Calculated properties

Calculations on the F_Se defect in AgIn₂PSe₂ (I-4m2) with r2SCAN+rVV10 with HSE06 band edges yield an ε(+1/0) − E_v of 0.85 eV and an E_c − ε(+1/0) of 0.01 eV.